DFT results

When tetragonal NbW₂Pd₃ (space group #123) is calculated with DFT (PBEsol) (remark: doubtful), the Drude plasma energy (along c) is 5.350 eV and the resistivity times mean free path, ρλ (along c) is 10.89 10⁻¹⁶ Ω m².
When LaZnGa3 (space group I-4m2) is calculated with DFT (PBEsol) (remark: doubtful), the Drude plasma energy (along c) is 2.979 eV and the resistivity times mean free path, ρλ (along c) is 32.28 10⁻¹⁶ Ω m².